Computed values

| Compound | Symmetry | System | Functional | Result | lab value |
|---|---|---|---|---|---|
| Fe3Sn | P63/mmc | - | MS1 | DOS within ~0.4 eV of EF 0.573 states/eV per atom; spin polarisation in the vicinity of the Fermi level -11.04 %; highest spin moment of any atom 2.418 Bohr magnetons | ordered moment = 2.27 μB (D0_19, for Fe, 77 K) |
| Mn4AuC2As | P-6m2 | rhenium substituting for manganese (site 1 of 2), substitution level 1/16 | HSE03 | DOS within ~0.4 eV of EF 0.362 states/eV per atom; spin polarisation in the vicinity of the Fermi level -8.90 %; total magnetization of the cell 45.3 Bohr magnetons; highest spin moment of any atom 3.338 Bohr magnetons | - |
| Ag5Cu4 | I4/mmm | nickel substituting for copper (8-fold site), doped with 25% nickel | DFT-PBEsol | DOS within ~0.4 eV of EF 0.422 states/eV per atom | - |
| Ta4Nb2C3 | P3m1 | - | DFT-HSE06 | DOS within ~0.4 eV of EF 0.222 states/eV per atom | - |
| Cu5Se2O | P21/m | phosphorus substituting for selenium, substitution level 1/8 | DFT (LDA) | DOS within ~0.4 eV of EF 0.375 states/eV per atom | - |
| BaMg2 | P63/mmc | neutral missing magnesium atom (6-fold site), cell size N_atoms = 36 | DFT-PBEsol | DOS within ~0.4 eV of EF 0.864 states/eV per atom | - |
| TaW3S4Se4 | Imm2 | neutral missing tungsten atom (next to 4 S and 2 Se), cell size N_atoms = 24 | HSE06+D3(BJ) | DOS within ~0.4 eV of EF 0.156 states/eV per atom | - |
| URuSn | P31m | neutral missing ruthenium atom (next to 6 Sn and 3 U), cell size N_atoms = 27 | DFT-PBEsol | DOS within ~0.4 eV of EF 1.925 states/eV per atom; spin polarisation in the vicinity of the Fermi level 59.61 %; total magnetization of the cell 13.07 Bohr magnetons; highest spin moment of any atom 1.542 Bohr magnetons | - |